DFT results

Within r2SCAN+rVV10, Be2ZnN2 (I4/mmm) is found to have a magnetic moment of 0.00 Bohr magnetons per atom.